At the GGA-PBEsol level, Ni5In (P-62m) shows a lowest optical phonon frequency at Γ (imaginary shown as negative) of 132.2 cm⁻¹.
At the rVV10 level, trigonal H2Mg2O3 (#164) shows a lowest optical phonon frequency at Γ (imaginary shown as negative) of 139.4 cm⁻¹.
According to vdW-DF3-opt2, GePTe3 (R-3) has a lowest optical phonon frequency at Γ (imaginary shown as negative) of 51.83 cm⁻¹.
At the PET-MAD-S 1.6 (machine-learned potential) level, tetragonal Hg3ZnSe4 (#121) shows a lowest optical phonon frequency at Γ (imaginary shown as negative) of 22.98 cm⁻¹.
According to GGA-PBEsol, rhombohedral ScC3O6H3 (#160) has a lowest optical phonon frequency at Γ (imaginary shown as negative) of 147.8 cm⁻¹, a one-third of the trace of the high-frequency dielectric tensor of 3.668, a n_avg (long-wavelength limit, mean over directions) of 1.915 and an extraordinary minus ordinary refractive index of -0.037.
According to HSE06, tetragonal Ca2InO3F (#129) has a lowest optical phonon frequency at Γ (imaginary shown as negative) of -155.3 cm⁻¹.
According to SevenNet-l3i5 (machine-learned potential), InPO4 (Cmmm) (+5.4% shear strain between [010] and [100]) has a lowest optical phonon frequency at Γ (imaginary shown as negative) of -112.0 cm⁻¹.
At the GGA-PBEsol level, tetragonal LaCoP (#109) (+0.8% biaxial strain in the (001) plane) shows a lowest optical phonon frequency at Γ (imaginary shown as negative) of 78.80 cm⁻¹.
According to PET-OMat-S (machine-learned potential), tetragonal SrLa2Au (#99) has a lowest optical phonon frequency at Γ (imaginary shown as negative) of 51.76 cm⁻¹.
According to r²SCAN, orthorhombic Rb2PtS2 (#71) has a lowest optical phonon frequency at Γ (imaginary shown as negative) of 60.04 cm⁻¹, a one-third of the trace of the high-frequency dielectric tensor of 4.922 and a n_avg (long-wavelength limit, mean over directions) of 2.219.
At the r²SCAN level, triclinic In4AlGaP4Sb2 (#1) shows a lowest optical phonon frequency at Γ (imaginary shown as negative) of 48.48 cm⁻¹.
According to PET-OMat-S (machine-learned potential), trigonal SrYPt2Zn2 (#164) has a lowest optical phonon frequency at Γ (imaginary shown as negative) of 63.87 cm⁻¹.
According to GGA-PBEsol, D022 TaPd3 (#139) (+3% biaxial strain in the (001) plane, other dimensions held) has a lowest optical phonon frequency at Γ (imaginary shown as negative) of 101.6 cm⁻¹.
According to r²SCAN, rhombohedral RbTlSe (#160) (on the lattice of RbTlS) has a lowest optical phonon frequency at Γ (imaginary shown as negative) of 70.73 cm⁻¹, a one-third of the trace of the high-frequency dielectric tensor of 5.646 and a n_avg (long-wavelength limit, mean over directions) of 2.376.
According to GGA-PBEsol, monoclinic NaAuPbSe2 (#13) has a lowest optical phonon frequency at Γ (imaginary shown as negative) of 39.58 cm⁻¹, a one-third of the trace of the high-frequency dielectric tensor of 9.323 and a n_avg (long-wavelength limit, mean over directions) of 3.053.
At the GGA-PBEsol level, monoclinic NbTiMo2Si4 (#6) shows a lowest optical phonon frequency at Γ (imaginary shown as negative) of 146.6 cm⁻¹, an EPC constant λ of 0.499 and an average distance an electron travels between collisions at 300 K of 2.808 nm.
At the LDA level, tetragonal InTlBi2 (#122) shows a lowest optical phonon frequency at Γ (imaginary shown as negative) of 13.12 cm⁻¹.
According to r²SCAN, monoclinic AgPb2Br5 (#15) (at 2 GPa) has a lowest optical phonon frequency at Γ (imaginary shown as negative) of 24.58 cm⁻¹, a one-third of the trace of the high-frequency dielectric tensor of 5.753 and a n_avg (long-wavelength limit, mean over directions) of 2.398.
According to HSE06, orthorhombic PdAl (#59) (remark: doubtful: it relaxed to a cell whose proportions differ from the given one's by over 8%) has a lowest optical phonon frequency at Γ (imaginary shown as negative) of 116.1 cm⁻¹.
According to r²SCAN, tetragonal tribarium silicate (Ba3SiO5) (#140) has a lowest optical phonon frequency at Γ (imaginary shown as negative) of 43.15 cm⁻¹, a one-third of the trace of the high-frequency dielectric tensor of 3.554, a n_avg (long-wavelength limit, mean over directions) of 1.885 and an extraordinary minus ordinary refractive index of -0.011.
At the GGA-PBEsol level, orthorhombic TiAuZnAl (#47) shows a lowest optical phonon frequency at Γ (imaginary shown as negative) of 96.70 cm⁻¹.
At the r²SCAN+D3(BJ) level, trigonal VTaCSe2 (#156) (+0.75% biaxial strain in the (11-20) plane) shows a lowest optical phonon frequency at Γ (imaginary shown as negative) of 106.0 cm⁻¹.
At the HSEsol level, tetragonal Pd3FeAg2 (#123) shows a lowest optical phonon frequency at Γ (imaginary shown as negative) of 76.45 cm⁻¹.
According to HSE06, monoclinic Ag2ZnSiO4 (#7) (-3% biaxial strain in the (001) plane) has a lowest optical phonon frequency at Γ (imaginary shown as negative) of 46.61 cm⁻¹.